{"formula": "MgZn3Se4", "sg": "P-43m", "case": "Co on Mg's site, an ordered alloy", "xc": "r²SCAN with HSE06 band edges", "remark": "less sure for a partly filled d or f shell; the host's gap may be too narrow; this method missed its lab check", "ε(-1/0) − Ev [eV]": 2.50, "Ec − ε(-1/0) [eV]": 0.14}
{"formula": "gaseous Ge(MeCp)2", "case": "name: bis(methylcyclopentadienyl)germanium", "xc": "r²SCAN-D4//ωB97X-D3(BJ)", "remark": "not checked against measurements", "vertical IP [eV]": 7.31, "IP_ad (cation rearranges during geometry optimization) [eV]": 6.86, "electron affinity (adiabatic, anion rearranged) [eV]": 0.40, "E(neutral) − E(anion) at the rearranged anion geometry [eV]": 1.42}
{"formula": "amorphous In-Ga-Zn oxide (In:Ga:Zn = 2:3:1)", "case": "In atom (with a share of the trapped electrons; neighbours O at 2.08, 2.12, 2.12 and 2.36 Å; nearest metal Zn at 2.53 Å; 2.2 Å from the defect) at an O vacancy with one H 2.9 Å away (charge -1; as H on metal; the missing O was bonded to 2 In and 2 Ga; the metals nearest to the vacant site are Zn at 0.9 Å, In at 2.2 Å, In at 2.4 Å, Ga at 2.6 Å and Zn at 3.4 Å)", "xc": "r²SCAN ΔSCF", "remark": "not checked against measurements; a learned potential made the glass; metals trap two of the electrons, and in HSE06 such forms are almost never as stable as charge +1; without the cell's charged background, about 0.2 eV higher per unit of positive charge", "In 3d chemical shift in binding energy, referenced to the average of all In sites in the defect-free film [eV]": -0.52}
{"formula": "tungstenite (WS2)", "sg": "P63/mmc", "case": "substitutional Mo impurity at the W site next to H at an interstitial site (Mo_W–H_i), 2H polytype, at the measured lattice, charge +1, Cs symmetry, local vibrational mode: the 2nd highest of 5", "xc": "DFT-PBEsol", "ω_harm [cm^-1]": 1578}
{"formula": "Hf2Si2O5N2 (amorphous)", "case": "reaction Si-N + HCl → Si-Cl + H-N of one molecule with one Si-N bond, one typical 1.72 Å Si–N bond, bonded neighbours: 2 O and 2 N for the target Si, 3 Si for the outgoing N, whose back-bonds lie at 109° and 128° to the bond", "xc": "r²SCAN+rVV10", "remark": "not checked against measurements; a learned potential made the glass; other bonds change too; the search is unsure in glasses with a metal", "ΔE(free molecule + empty glass → pre-reaction complex) [eV]": 1.86}
{"formula": "ZrN (zirconium nitride)", "sg": "Fm-3m", "case": "Ar interstitial migration, in its equilibrium configuration Ar kicks out a host N atom and occupies its site", "xc": "PBEsol + harmonic transition-state theory on rescaled r²SCAN geometries and vibrations", "remark": "not checked against measurements; the small cell strains the interstitial, raising its energy; the small cell strains the saddle, raising its energy; one saddle of the network is mostly a move of host atoms, with an assumed prefactor; most of the impurity would be trapped at vacancies, so a measured diffusivity would be lower", "common logarithm of the diffusion constant in m² s⁻¹ at 100 °C": -25.3, "common logarithm of the diffusion constant in m² s⁻¹ at 400 °C": -17.2, "common logarithm of the diffusion constant in m² s⁻¹ at 800 °C": -13.4, "Arrhenius activation energy Ea of diffusion at 400 °C [eV]": 1.35, "log₁₀ of the diffusivity prefactor in m²/s at 400 °C": -7.1}
{"formula": "Ge(100)-(2×1):Cl with one Cl on each dimer atom", "case": "etch step (*Ge)2(*GeCl)GeCl + F(g) → (*Ge)2GeClF + *GeCl• (F• breaking the Ge-Ge dimer bond), periodic surface cell, 1.28 nm² in area", "xc": "r²SCAN+rVV10", "remark": "this method missed its lab check on barriers; a barrierless path may exist; a lower path may exist; any barrier to the etchant's arrival is left out; its electronic state is in doubt; semilocal DFT tends to lower or remove radicals' barriers; the saddle covers only a later part of the step; the saddle covers only part of the step", "activation barrier in the reverse direction [eV]": 0.28}
{"formula": "clean Ni(111) single-crystal surface", "case": "ordered monolayer of the phosphonic acid C12H24F3O3P (R-PO(OH)2 → RPO3H* + ½ H2, R = 12,12,12-trifluorododecyl), grafting density 3.21 molecules/nm², 1 per simulation cell", "xc": "BEEF-vdW on rev-vdW-DF2 geometries", "remark": "not checked against measurements; uncertain by about 0.2 μB", "change in spin moment of the ferromagnetic slab upon adsorption [μB per molecule]": 0.2}